Calculated properties

Crystal; Symmetry; System; Theory; Remark; Result
Co3Pt5; No. 123; -; MACE-MPA-0 (machine-learned potential); -; "VRH shear modulus G 101.7 GPa; Hill Young's modulus EH 268.4 GPa; c11 428.4 GPa; c12 135.8 GPa; c13 192.1 GPa; c33 336.2 GPa"
Sn6Pb5Si5; No. 156; -; TPSS; doubtful: it includes the strain energy of another functional's geometry; formation energy from the elements 0.36 eV atom⁻¹
Pb3SeTe2; No. 164; -; GW (G₀W₀@HSE06); -; theoretical minimum vertical band gap 1.129 eV
fcc Ar; No. 225; -; sX-LDA; doubtful; mh* (harmonic average over directions) 3.750 m_0
Au8In2SnPbSb4; Cmmm; +4.5% shear strain between [100] and [010]; OFR2; -; DOS near EF (about ±0.4 eV) 0.434 states/eV per atom
Pb7SnS6Se2; No. 12; under biaxial strain of -1.5% in the (100) plane; SOGGA; -; theoretical energy gap 0.00 eV
MnCoPd2Ge8; I4mm; -; r2SCAN meta-GGA; not the ground state; "calculated density 7.674 g/cm^3; avg. NN distance rNN 2.518 Å; lattice parameter a 5.005 Å; cell length c 15.68 Å; mean Ge-site bond distance (CN = 12) 2.960 Å"
Cd4SnSiO8; No. 156; -; SevenNet-l3i5+D3(BJ) (machine-learned potential); -; V/N 14.3 Å³/atom
RuCuO3; R-3; -; optPBE-vdW; -; V/N 10.7 Å³/atom
MnNiSe2O8; No. 164; -; r2SCAN meta-GGA; not the ground state; "c44 17.61 GPa; largest local spin magnetic moment μ_spin 4.526 μB; Poisson's ratio (Hill) 0.355; longitudinal sound speed in the polycrystalline material 5.645 km/s; transverse wave speed cT in a polycrystalline solid 2.673 km/s; Debye characteristic temperature from elastic data 383.4 K"
ordered NaBr0.5I0.5; No. 74; -; r2SCAN meta-GGA; -; V/N 29.9 Å³/atom
SnZn3; No. 221; -; DFT-LDA; -; theoretical energy gap 0.00 eV